DFT results

formula  case  method  remark  C_Q (e²qQ/h) of ¹⁷O [MHz]
amorphous InGaZnO4  O atom (bonded to 2 In and 2 Ga; 3.67 Å from the defect) at an O vacancy holding one H (charge +1; as H on metal; the missing O was bonded to 3 In and 1 Zn; nearest metals Zn at 1.9 Å, In at 2.0 Å, In at 2.4 Å, In at 2.4 Å and Ga at 3.5 Å)  HSE06 on r²SCAN geometries  such values missed their lab check; a learned potential made the glass  -2.14